Computed values

| compound | case | functional | remark | result |
|---|---|---|---|---|
| amorphous In-Zn oxide (In:Zn = 1:1) | In atom (bonded to 6 O; 3.80 Å from the defect) at an O vacancy (charge +2; the missing O was bonded to 3 In and 1 Zn; nearest metals Zn at 2.1 Å, In at 2.2 Å, In at 2.5 Å, In at 2.7 Å and Zn at 3.4 Å) | DFT (r2SCAN) | such values missed their lab check, which had only other elements; a learned potential made the glass | C_Q (e²qQ/h) of ¹¹⁵In 191 MHz; electric field gradient asymmetry parameter 0.12 |
| amorphous InGaZnO4 of low density (4.75 g/cm³) | In atom (bonded to 4 O at 2.03 to 2.09 Å), defect-free, quenched sample 4 | HSE06 on r²SCAN geometries | such values missed their lab check, which had only other elements; a learned potential made the glass | C_Q (e²qQ/h) of ¹¹⁵In 180 MHz |
| amorphous In-Ga-Zn oxide (In:Ga:Zn = 4:1:1) | In atom (bonded to 6 O; 3.27 Å from the defect) at interstitial H (charge +1; as a hydroxyl; nearest metals Ga at 2.5 Å, In at 2.5 Å, In at 2.5 Å, Zn at 2.7 Å and In at 3.3 Å) | LAK on r²SCAN geometries | such values missed their lab check, which had only other elements; a learned potential made the glass | C_Q (e²qQ/h) of ¹¹⁵In -137 MHz |
| a-InGaZnO (In:Ga:Zn = 10:1:1) | In atom (bonded to 5 O; 3.43 Å from the defect) at interstitial H (charge +1; as a hydroxyl; nearest metals In at 2.6 Å, In at 2.7 Å, In at 2.8 Å, Ga at 3.0 Å and In at 3.2 Å) | LAK on r²SCAN geometries | such values missed their lab check, which had only other elements; a learned potential made the glass; the sign means little, as η is near 1 | C_Q (e²qQ/h) of ¹¹⁵In -188 MHz |
| a-InGaZnO (In:Ga:Zn = 3:2:1) | In atom (bonded to 5 O; 2.85 Å from the defect) at an O vacancy holding one H (charge -1; as H on metal; the missing O was bonded to 3 In and 1 Ga; nearest metals Ga at 2.0 Å, In at 2.3 Å, In at 2.3 Å, In at 2.8 Å and Zn at 3.5 Å) | DFT (r2SCAN) | such values missed their lab check, which had only other elements; a learned potential made the glass; it may ionize in a larger cell; metals trap two of the electrons, and in HSE06 such forms are almost never as stable as charge +1; includes a lasting rearrangement of the glass | C_Q (e²qQ/h) of ¹¹⁵In 239 MHz; electric field gradient asymmetry parameter 0.53 |
| amorphous In-Ga-Zn oxide (In:Ga:Zn = 3:1:1) | In atom (bonded to 5 O; 2.90 Å from the defect) at interstitial H (charge -1; as H on metal; nearest metals In at 2.0 Å, In at 2.0 Å, In at 2.8 Å, In at 2.9 Å and In at 3.0 Å) | HSE06 on r²SCAN geometries | such values missed their lab check, which had only other elements; a learned potential made the glass; usually not the lowest form at this charge; includes a lasting rearrangement of the glass | C_Q (e²qQ/h) of ¹¹⁵In 186 MHz |
| a-InGaZnO (In:Ga:Zn = 2:1:3) | In atom (bonded to 5 O at 2.10 to 2.20 Å), quenched sample no. 2, free of defects | r²SCAN with semicore states | such values missed their lab check, which had only other elements; a learned potential made the glass | C_Q (e²qQ/h) of ¹¹⁵In 277 MHz |
| a-InGaZnO (In:Ga:Zn = 5:1:3) | In atom (neighbours O at 2.04, 2.04, 2.08 and 2.08 Å; nearest metal Zn at 3.22 Å; 2.37 Å from the defect) at an O vacancy (charge +2; the missing O was bonded to 4 In; nearest metals In at 2.2 Å, In at 2.4 Å, In at 2.4 Å, In at 2.4 Å and Zn at 3.6 Å) | HSE06 on r²SCAN geometries | such values missed their lab check, which had only other elements; a learned potential made the glass | C_Q (e²qQ/h) of ¹¹⁵In 245 MHz; electric field gradient asymmetry parameter 0.58 |
| a-In-Zn-O (cation ratio In:Zn = 5:1) | In atom (bonded to 6 O at 2.09 to 2.52 Å), quenched sample no. 1, free of defects | r²SCAN with semicore states | such values missed their lab check, which had only other elements; a learned potential made the glass | C_Q (e²qQ/h) of ¹¹⁵In 327 MHz |
| a-InGaZnO (In:Ga:Zn = 5:1:6) | In atom (bonded to 6 O at 2.13 to 2.24 Å), quenched sample no. 2, free of defects | r²SCAN with semicore states | such values missed their lab check, which had only other elements; a learned potential made the glass | C_Q (e²qQ/h) of ¹¹⁵In -85 MHz |
| a-InGaZnO (In:Ga:Zn = 2:2:1) | In atom (bonded to 6 O at 2.07 to 2.62 Å), quenched sample no. 4, free of defects | DFT (r2SCAN) | such values missed their lab check, which had only other elements; a learned potential made the glass | C_Q (e²qQ/h) of ¹¹⁵In 206 MHz; electric field gradient asymmetry parameter 0.25 |
| amorphous In-Ga-Zn oxide (In:Ga:Zn = 1:3:2) | In atom (bonded to 5 O; 3.67 Å from the defect) at an O vacancy holding two H (charge 0; as two H on metals; the missing O was bonded to 2 Ga and 1 Zn; nearest metals Ga at 1.7 Å, Zn at 2.0 Å, Ga at 2.0 Å, Ga at 3.1 Å and In at 3.4 Å) | HSE06 on r²SCAN geometries | such values missed their lab check, which had only other elements; a learned potential made the glass | C_Q (e²qQ/h) of ¹¹⁵In 239 MHz |
| amorphous In-Ga-Zn oxide (In:Ga:Zn = 1:2:1) | In atom (bonded to 5 O; 3.52 Å from the defect) at an O vacancy (charge +2; the missing O was bonded to 1 In and 2 Ga; nearest metals Ga at 2.0 Å, In at 2.4 Å, Ga at 2.6 Å, Zn at 2.6 Å and In at 3.2 Å) | DFT (r2SCAN) | such values missed their lab check, which had only other elements; a learned potential made the glass; includes a lasting rearrangement of the glass | C_Q (e²qQ/h) of ¹¹⁵In 135 MHz; electric field gradient asymmetry parameter 0.34 |
| a-InGaZnO (In:Ga:Zn = 3:1:2) | In atom (bonded to 5 O; 2.65 Å from the defect) at interstitial H (charge +1; as a hydroxyl; nearest metals In at 2.6 Å, In at 2.7 Å, Ga at 2.9 Å, In at 3.0 Å and Ga at 3.1 Å) | HSE06 on r²SCAN geometries | such values missed their lab check, which had only other elements; a learned potential made the glass | C_Q (e²qQ/h) of ¹¹⁵In -341 MHz |
| a-InGaZnO (In:Ga:Zn = 2:1:1) | In atom (bonded to 5 O; to 4 O without the defect; 3.53 Å from the defect) at an O vacancy holding one H (charge +1; as H on metal; the missing O was bonded to 3 In and 1 Zn; nearest metals Zn at 1.9 Å, In at 2.2 Å, In at 2.4 Å, In at 2.6 Å and In at 3.5 Å) | HSE06 on r²SCAN geometries | such values missed their lab check, which had only other elements; a learned potential made the glass | C_Q (e²qQ/h) of ¹¹⁵In 275 MHz |
| a-InGaZnO (In:Ga:Zn = 2:1:2) | In atom (bonded to 5 O; to 6 O without the defect; 2.44 Å from the defect) at an O vacancy (charge 0; the missing O was bonded to 3 In and 1 Ga; nearest metals Ga at 1.6 Å, In at 1.9 Å, In at 2.4 Å, In at 2.4 Å and Ga at 3.5 Å) | DFT (r2SCAN) | such values missed their lab check, which had only other elements; a learned potential made the glass | C_Q (e²qQ/h) of ¹¹⁵In 114 MHz; electric field gradient asymmetry parameter 0.64 |
| In₂O₃ in the amorphous phase | In atom (bonded to 6 O; to 5 O without the defect; 2.61 Å from the defect) at interstitial H (charge -1; as a hydroxyl; nearest metals In at 2.6 Å, In at 2.7 Å, In at 3.0 Å, In at 3.1 Å and In at 3.2 Å) | LAK on r²SCAN geometries | such values missed their lab check, which had only other elements; a learned potential made the glass; it may ionize in a larger cell; metals trap two of the electrons, and in HSE06 such forms are almost never as stable as charge +1; includes a lasting rearrangement of the glass | C_Q (e²qQ/h) of ¹¹⁵In 123 MHz |
| a-InGaZnO (In:Ga:Zn = 1:1:2) | In atom (with a share of the trapped electrons; neighbours O at 2.07, 2.10 and 2.30 Å; nearest metal In at 2.78 Å; 3.05 Å from the defect) at an O vacancy holding one H (charge -1; as H on metal; the missing O was bonded to 3 In and 1 Zn; nearest metals Zn at 1.9 Å, In at 2.2 Å, In at 2.6 Å, In at 3.1 Å and Zn at 3.7 Å) | LAK on r²SCAN geometries | such values missed their lab check, which had only other elements; a learned potential made the glass; metals trap two of the electrons, and in HSE06 such forms are almost never as stable as charge +1; includes a lasting rearrangement of the glass | C_Q (e²qQ/h) of ¹¹⁵In -472 MHz; electric field gradient asymmetry parameter 0.69 |
| a-InGaZnO (In:Ga:Zn = 1:1:4) | In atom (bonded to 6 O at 2.10 to 2.30 Å), quenched sample no. 2, free of defects | HSE06 on r²SCAN geometries | such values missed their lab check, which had only other elements; a learned potential made the glass | C_Q (e²qQ/h) of ¹¹⁵In -173 MHz |
| amorphous In-Zn oxide (In:Zn = 2:1) | In atom (bonded to 6 O; 3.94 Å from the defect) at interstitial H (charge +1; as a hydroxyl; nearest metals In at 2.6 Å, Zn at 2.6 Å, In at 2.7 Å, In at 3.1 Å and In at 3.2 Å) | HSE06 on r²SCAN geometries | such values missed their lab check, which had only other elements; a learned potential made the glass; includes a lasting rearrangement of the glass; the sign means little, as η is near 1 | C_Q (e²qQ/h) of ¹¹⁵In -193 MHz |
| a-In-Ga-O (cation ratio In:Ga = 2:1) | In atom (bonded to 6 O; 2.99 Å from the defect) at interstitial H (charge -1; as a hydroxyl; nearest metals Ga at 2.3 Å, In at 2.6 Å, Ga at 2.7 Å, In at 3.0 Å and Ga at 3.5 Å) | DFT (r2SCAN) | such values missed their lab check, which had only other elements; a learned potential made the glass; it may ionize in a larger cell; metals trap two of the electrons, and in HSE06 such forms are almost never as stable as charge +1; includes a lasting rearrangement of the glass | C_Q (e²qQ/h) of ¹¹⁵In 227 MHz; electric field gradient asymmetry parameter 0.81 |
| a-In-Ga-O (cation ratio In:Ga = 3:1) | In atom (bonded to 6 O at 2.10 to 2.33 Å), quenched sample no. 2, free of defects | LAK on r²SCAN geometries | such values missed their lab check, which had only other elements; a learned potential made the glass | C_Q (e²qQ/h) of ¹¹⁵In -156 MHz |